Simulation summary

[BEEF-vdW against the same mixture relaxed again] MnRhBi₃ [Cmmm], compare: mixture: E(compound) − E(competing-phase mixture) in BEEF-vdW = 24 meV atom⁻¹